Task: estimate the ωB97M-V//ωB97X-D3(BJ) result for gaseous Nb(NtBu) (name: (tert-butylimido)niobium).
Answer: Nb-centred 5s character of the orbital holding the additional electron in the structurally relaxed anion 85 %, fraction of the relaxed anion's excess-electron orbital outside the occupied free-atom shells 10 % and root-mean-square (RMS) radius of the orbital occupied by the extra electron in the geometry-optimized anion 2.6 Å

Q: What does ωB97M-V//ωB97X-D3(BJ) give for gaseous Nb(OEt) (name: ethoxoniobium)?
A: The Nb-centred 5s character of the orbital holding the additional electron in the structurally relaxed anion is 87 %, the fraction of the relaxed anion's excess-electron orbital outside the occupied free-atom shells is 9 % and the root-mean-square (RMS) radius of the orbital occupied by the extra electron in the geometry-optimized anion is 2.8 Å.

Q: What does ωB97M-V//ωB97X-D3(BJ) give for gaseous Nb(OMe)2 (name: dimethoxoniobium)?
A: The Nb-centred 5s character of the orbital holding the additional electron in the structurally relaxed anion is 72 %, the Nb-centred 4d character of the orbital holding the additional electron in the structurally relaxed anion is 23 %, the fraction of the relaxed anion's excess-electron orbital outside the occupied free-atom shells is 5 % and the root-mean-square (RMS) radius of the orbital occupied by the extra electron in the geometry-optimized anion is 2.7 Å.

Task: estimate the ωB97M-V//ωB97X-D3(BJ) result for gaseous NbCl2 (name: niobium dichloride) (remark: a ground state's spin is unsure).
Answer: Nb-centred 5s character of the orbital holding the additional electron in the structurally relaxed anion 59 %, Nb-centred 4d character of the orbital holding the additional electron in the structurally relaxed anion 39 % and root-mean-square (RMS) radius of the orbital occupied by the extra electron in the geometry-optimized anion 2.1 Å

Q: What does ωB97M-V//ωB97X-D3(BJ) give for gaseous Nb(OMe)3 (name: trimethoxoniobium)?
A: The Nb-centred 5s character of the orbital holding the additional electron in the structurally relaxed anion is 49 %, the Nb-centred 4d character of the orbital holding the additional electron in the structurally relaxed anion is 44 %, the fraction of the relaxed anion's excess-electron orbital outside the occupied free-atom shells is 4 % and the root-mean-square (RMS) radius of the orbital occupied by the extra electron in the geometry-optimized anion is 2.4 Å.